Computed values

Within B2GP-PLYP-D3(BJ)//ωB97X-D3(BJ), the gas-phase dissociation Ir(MeCp)(C2H4) → Ir(MeCp) + C2H4 (remark: not checked against measurements) is found to have a ΔE_diss(0 K) of 3.25 eV.